DFT results

We ran MS-PBEl on a neutral Te vacancy (site 1 of 5) in Pt5S2Se3Te5 in P3m1 (60-atom cell) and found that its N(E) within ~0.4 eV of E_F is 0.303 states/eV per atom.
We ran optB88-vdW on v(Al) (q = 0) (next to 8 Al, 2 Nb and 2 W) in NbWAl6 in C2/m, No. 12 (24-atom cell) and found that its N(E) within ~0.4 eV of E_F is 0.199 states/eV per atom.
When Hf(V) in VW2B2 in P4/mbm, No. 127 (1 in 6) is calculated with PBEsol, the N(E) within ~0.4 eV of E_F is 0.452 states/eV per atom.
When Au(Zn) in CaPtZnAl2 in I4mm, No. 107 (1 in 9) is calculated with PBEsol, the N(E) within ~0.4 eV of E_F is 0.483 states/eV per atom.
We ran HSE06 on Y3GeC in Cmcm, No. 63 and found that its N(E) within ~0.4 eV of E_F is 0.543 states/eV per atom.
When Sc6Al2CO in Fm-3m, No. 225 is calculated with r²SCAN, the N(E) within ~0.4 eV of E_F is 0.455 states/eV per atom.
We ran PBEsol on MgHfPtPd in F-43m, No. 216 and found that its N(E) within ~0.4 eV of E_F is 0.534 states/eV per atom.
We ran r²SCAN on v(Ag) (q = 0) (site 3 of 3) in Ba2Ag4SbAs3 in P-4m2, No. 115 (30-atom cell) and found that its N(E) within ~0.4 eV of E_F is 0.376 states/eV per atom.